| Crystal | Symmetry | Case | Method | Electron affinity [eV] |
|---|---|---|---|---|
| SrTeO3 | P2_1/c, monoclinic | (100) surface, O-terminated, with Te beneath, from the bulk band edges | r2SCAN | 1.53 |
| Mg5Ni3O8 (magnesium nickel oxide) | R-3m, rhombohedral | (01-12) surface, Mg2Ni2O4-terminated, with Mg3NiO4 beneath, from the bulk band edges | HSE06 | 0.52 |